First-principles data

## tetragonal Ag4MgBeSi2Se8 (P-4), donors: 10, acceptors: 10, bias: 0.3
HSE06 with spin-orbit coupling, on the junction's k-mesh results
calculated band gap of the junction material with spin-orbit coupling: 2.23 eV

## tetragonal Cd3ZnGe2Si2As8 (P-4), donors: 10, acceptors: 10, bias: 0.3
HSE06 with spin-orbit coupling, on the junction's k-mesh results
calculated band gap of the junction material with spin-orbit coupling: 0.99 eV

## orthorhombic KMg2BiSe (Cmcm)
HSE06 with spin-orbit coupling, on the junction's k-mesh results
calculated band gap of the junction material with spin-orbit coupling: 1.59 eV

## tetragonal Ag3CuBe2Si2Se8 (P-4), donors: 10, acceptors: 10, bias: 0.3
HSE06 with spin-orbit coupling, on the junction's k-mesh results
calculated band gap of the junction material with spin-orbit coupling: 2.41 eV

## tetragonal Cd2GeSiAs4 (I-4), donors: 10, acceptors: 10, bias: 0.3
HSE06 with spin-orbit coupling, on the junction's k-mesh results
calculated band gap of the junction material with spin-orbit coupling: 0.96 eV

## orthorhombic ZnAlSbSe (Pmn2_1), donors: 5, acceptors: 5, bias: 0.3
HSE06 with spin-orbit coupling, on the junction's k-mesh results
calculated band gap of the junction material with spin-orbit coupling: 1.57 eV

## monoclinic CdZnGa3As3S2 (Cm), donors: 5, acceptors: 5, bias: 0.3
HSE06 with spin-orbit coupling, on the junction's k-mesh results
calculated band gap of the junction material with spin-orbit coupling: 1.47 eV

## InGeAsS (R3m), donors: 5, acceptors: 5, bias: 0.3
HSE06 with spin-orbit coupling, on the junction's k-mesh results
calculated band gap of the junction material with spin-orbit coupling: 1.42 eV

## BeInGaSnAs4 (I-4)
HSE06 with spin-orbit coupling, on the junction's k-mesh results
calculated band gap of the junction material with spin-orbit coupling: 1.08 eV

## orthorhombic InGaAsP (I2_12_12_1), donors: 5, acceptors: 5, bias: 0.3
HSE06 with spin-orbit coupling, on the junction's k-mesh results
calculated band gap of the junction material with spin-orbit coupling: 1.23 eV

## orthorhombic MgIn2SnN4 (Pmn2_1), donors: 5, acceptors: 5, bias: 0.3
HSE06 with spin-orbit coupling, on the junction's k-mesh results
calculated band gap of the junction material with spin-orbit coupling: 1.51 eV